First-principles data

the product complex of the gas-phase protolysis InCp + PH3 → In(PH2) + CpH, singlet by PBE0-D3(BJ)//ωB97X-D3(BJ) (remark: not checked against measurements) -> enthalpy at 298 K relative to the separated reactants 59.2 kJ/mol
fluorinated wurtzite ZnO (10-10) surface with an F coverage of 11.9 nm⁻², ligand transfer F* + SiBr(CH3)3 → Br* + SiF(CH3)3, which hands Br to a top Zn atom (originally bonded to 4 F and 1 O), 1.34 nm² supercell by RPBE//r2SCAN+rVV10 (remark: r2SCAN+rVV10 missed its lab check on barriers; the barrier may be largely the molecule's release from another site; the surface is metastable, as it has a lower form) -> activation barrier (from the adsorbed state) 1.34 eV, transition-state energy (relative to the separated reactants) 1.15 eV, reverse barrier (from the adsorbed products) 0.90 eV
argutite (germania), Cu substitutional on Ge, charge +1, spin 2, about C2v symmetry, nucleus: O with 2 Ge at 1.83 to 1.87 Å and 1 Cu at 1.90 Å, 1.9 Å from the atom with the most spin, mean of 2 alike by r2SCAN on HSE06 geometries (remark: not a gapped ground state in this method) -> quadrupole coupling eQVzz/h of ¹⁷O 7.89 MHz, net spin on the atom (in its Voronoi cell) 0.167 electrons
TaCl5 on the clean bixbyite In2O3(111) surface, 0.56 intact molecules per nm² by HSE06-D3//r2SCAN+rVV10 (remark: not checked against measurements; partly dissociated, with a bond stretched by over 18%; at best metastable, as a reacted form is lower in r2SCAN+rVV10) -> adsorption energy (negative if bound) -3.29 eV
aqueous-phase reaction in which HO2⁻ oxidizes the Ge-Ge bond of the germanium model cluster GeH2(GeH3)-GeH3, single-step oxidation in 1 M etchant, 6 extra water molecules treated explicitly by B3LYP-D4/C-PCM (remark: this method missed its lab check; ωB97M-V's barriers for Ge and SiGe are far above those from measured etch rates) -> Gibbs energy rise at 25 °C (between the two points that set ωB97M-V's barrier) 120.1 kJ/mol
hexagonal La2O3 (P-3m1), vacancy of O next to interstitial H, charge -3, spin 1, on the O site with 4 La at a mean 2.39 Å, about C3v symmetry, nucleus: La with 7 O at 2.37 to 2.79 Å, 3.87 Å from the atom with the most spin, mean of 3 alike by PBEsol on HSE06 geometries (remark: hardly checked against measurements for such a metal; not fully relaxed; the orbital term is left out, and may be large; the isotropic part lacks core polarization) -> isotropic ¹³⁹La hyperfine coupling a 1.68 MHz, axial ¹³⁹La hyperfine coupling b (A∥ = a + 2b) 1.58 MHz
amorphous Ga2O3, O atom (bonded to 3 Ga; 2.70 Å from the defect) at an O vacancy (charge 0; the missing O was bonded to 3 Ga; nearest metals Ga at 1.4 Å, Ga at 1.7 Å, Ga at 2.3 Å, Ga at 3.0 Å and Ga at 3.6 Å) by DFT-r2SCAN (remark: such values missed their lab check; a learned potential made the glass) -> quadrupole coupling C_Q of ¹⁷O 6.71 MHz, field-gradient asymmetry η 0.27
a single Nb adatom on bare NiAl(110) by transition-state theory on r2SCAN+rVV10 (remark: this method missed its lab check on barriers) -> rate per path of hopping in the easiest direction (25 °C) 13000 s⁻¹, rate per path of hopping in the easiest direction (100 °C) 880000 s⁻¹, rate per path of hopping in the easiest direction (250 °C) 1e+08 s⁻¹, rate per path of hopping in the easiest direction (400 °C) 1.5e+09 s⁻¹
amorphous 1:3:6 indium-gallium-zinc oxide, O atom (bonded to 4 Zn; 2.58 Å from the defect) at an O vacancy holding one H (charge -1; as H on metal; the missing O was bonded to 1 Ga and 3 Zn; nearest metals Zn at 1.5 Å, Ga at 1.7 Å, Zn at 2.0 Å, Zn at 2.3 Å and Ga at 3.4 Å) by HSE06 on r2SCAN geometries (remark: such values missed their lab check; a learned potential made the glass; metals trap two of the electrons, and in HSE06 such forms are almost never as stable as charge +1; the sign means little, as η is near 1) -> quadrupole coupling C_Q of ¹⁷O 2.54 MHz
single S atom on free-standing 1L h-BN with a 5-7-7-5 Stone–Wales defect, where it lands from above, the relaxed defect's two sides differing and one being called the upper by HSE06-D3(BJ) on r2SCAN+rVV10 geometries (remark: bonds of the sheet break open; the atom heals the defect) -> calculated gap between the filled and empty levels at Γ (in a periodic sheet of 72 atoms) 4.27 eV
amorphous 2:3:1 indium-gallium-zinc oxide, Zn atom (bonded to 4 O; 3.23 Å from the defect) at interstitial H (charge -1; as a hydroxyl; nearest metals Ga at 2.5 Å, In at 2.7 Å, Ga at 2.9 Å, In at 2.9 Å and Ga at 3.1 Å) by DFT-r2SCAN (remark: not checked against measurements; a learned potential made the glass; metals trap two of the electrons, and in HSE06 such forms are almost never as stable as charge +1; without the cell's charged background, about 0.2 eV higher per unit of positive charge; with the core hole its sign may differ) -> initial-state Zn 1s binding-energy shift (relative to its element's mean in the defect-free film) -0.45 eV, initial-state Zn 1s binding-energy shift (relative to the same atom without the defect) -0.02 eV
amorphous 3:1:1 indium-gallium-zinc oxide, 12 O atoms (those within 4 Å of the defect) at interstitial H (charge -1; as H on metal; nearest metals In at 1.7 Å, Ga at 2.4 Å, Ga at 2.9 Å, In at 2.9 Å and In at 3.2 Å) by DFT-r2SCAN (remark: not checked against measurements; a learned potential made the glass; usually not the lowest form at this charge; without the cell's charged background, about 0.2 eV higher per unit of positive charge) -> mean initial-state O 1s binding-energy shift (relative to the same atoms without the defect) 0.01 eV
reaction Ir(cod)Cp(g) + 67/4 O2(g) → Ir(s) + 12 CO2(g) + CO(g) + 17/2 H2O(g), cod: 1,5-cyclooctadiene by optB88-vdW//rev-vdW-DF2 (remark: this method missed its lab check, putting depositions too far uphill) -> electronic reaction energy -69.13 eV, reaction free energy with each gas at 1 bar (200 °C) -71.34 eV, reaction free energy with each gas at 1 bar (300 °C) -71.88 eV, reaction free energy with each gas at 1 bar (400 °C) -72.42 eV
V_O–N complex near the a-Al2O3/a-InGaZnO4 interface, 0.7 Å from interface 2 on the amorphous InGaZnO4 side by DFT-HSE06 (remark: one site in one model; the glass itself may hold the carrier; the passivant doesn't stay bonded at the defect; includes a wider rearrangement of the stack; an unsure charge correction; its depth differs with its charge; this method missed its lab check) -> transition level above valence band of amorphous InGaZnO4 (+5/+1) 1.73 eV
monoclinic HfO2 (110) twin boundary, Zr on Hf site, q = 0, areal solute density of 1 per 1.15 nm² by DFT-HSE06 (remark: not checked against measurements) -> segregation energy from a substitutional site in bulk HfO2 (negative if bound) (most stable site) -0.03 eV
zinc-blende InP (F-43m), interstitial Hf, in the lowest form on its migration path by DFT-HSE06 (remark: the same calculation in r2SCAN missed its lab check) -> isotropic principal value of the elastic dipole (positive if it expands the crystal) (charge +4, Fermi level at the valence band top) 16.5 eV
wet-etch step in which aqueous H2O2 breaks the Sn-O bond of the SnO2 cluster model SnF3-OSn(OH)3 while keeping its own O-O bond, 3 added explicit waters, c(etchant) = 1 mol/L, via initial addition of the new group to the metal by LC-ωPBE-D3(BJ)/SMD//B3LYP-D4 (remark: this method missed its lab check; includes the metal's uptake of water; the metal may hold too few waters; forms with a further bridge, which can be much lower, were left out) -> Gibbs energy of the product complex relative to the separated reactants (25 °C) -117.0 kJ/mol
third transition state for Si–O bond cleavage in Si(OH)2F-OSi(OH)3 (SiO2 cluster model) by H3PO4 in water, 1 further explicit water, etchant at 1 mol/L, associative path; at this point: Si-O breaks by B3LYP-D4/C-PCM -> Si-O distance (bond to the leaving group) 2.312 Å, magnitude of the imaginary frequency 121 cm-1
amorphous InGaZnO4 of low density (4.75 g/cm³), O atom (neighbours Ga at 1.88 Å (which has 4 O), In at 2.10 Å (5 O), In at 2.14 Å (5 O); 3.61 Å from the defect) at an O vacancy holding one H (charge -1; as H on metal; the missing O was bonded to 2 In, 1 Ga and 1 Zn; nearest metals In at 1.7 Å, Ga at 2.0 Å, In at 2.4 Å, Zn at 2.7 Å and Zn at 3.4 Å) by LAK on r2SCAN geometries (remark: such values missed their lab check; a learned potential made the glass; it may ionize in a larger cell; metals trap two of the electrons, and in HSE06 such forms are almost never as stable as charge +1) -> quadrupole coupling C_Q of ¹⁷O 4.88 MHz, field-gradient asymmetry η 0.65
dissociation of adsorbed Al(CH3)2Cl into adsorbed Al(CH3)2 and Cl on CH2CHCH2-precovered Al/Rh-terminated RhAl(110) (3.0 CH2CHCH2/nm²), supercell area of 1.01 nm² by harmonic transition-state theory on RPBE//rev-vdW-DF2 (remark: may be too fast, as any rise to the separated fragments isn't counted) -> log10 of the forward rate constant in s⁻¹ (200 °C) 4.2, log10 of the forward rate constant in s⁻¹ (300 °C) 5.7, log10 of the forward rate constant in s⁻¹ (400 °C) 6.8, log10 of the reaction probability per collision from the gas (300 °C, if the layer doesn't block it) -13.8
reactant complex of the gas-phase protolysis Cu(acac)2 + H2O2 → Cu(acac)(OOH) + Hacac, doublet; Hacac: acetylacetone (enol), acac: acetylacetonate by ωB97X-D3(BJ) -> Cu-O distance (bond that the reaction breaks) 1.92 Å, Cu-O Mayer bond order (bond that the reaction breaks) 1.11, H-O distance (bond that the reaction breaks) 0.98 Å, H-O Mayer bond order (bond that the reaction breaks) 0.96, Cu-O distance (bond that the reaction forms) 3.97 Å, Cu-O Mayer bond order (bond that the reaction forms) 0.00
bare amorphous Al2O3, surface Al atom (bonded to 3 O, and to Cl of the adsorbate; 0.2 Å below the adsorbate-free surface's top heavy atom) beside intact adsorbed SiMe3Cl, coverage 0.90 per nm² by r2SCAN+rVV10 (remark: one small patch, and a learned potential made the glass; at best metastable, as a reacted form is lower) -> shortest bond length Al-O 1.68 Å, longest bond length Al-O 1.79 Å, bond length Al-Cl (to the adsorbate) 2.43 Å
antipolar orthorhombic (Pbca) HfO2 with Y on 6.25% of the cation sites and compensating vacancies on 1.56% of the O sites, clamped to the polar phase's (111) plane at 0% biaxial strain, in its own lowest orientation, one quasi-random Hf30Y2O63 cell by r2SCAN+rVV10 (remark: not checked against measurements) -> calculated band gap (counting any defect levels) 4.40 eV
wurtzite AlN (P63mc), Hf on Al's site next to Zr on Al's site, charge +1, spin 1/2, about C1 symmetry, nucleus: Zr with 4 N at 2.04 to 2.10 Å, part of the defect and with the most spin by PBEsol on HSE06 geometries (remark: hardly checked against measurements for such a metal; the orbital term is left out, and may be large; the isotropic part lacks core polarization) -> axial ⁹¹Zr hyperfine coupling b (A∥ = a + 2b) -25.3 MHz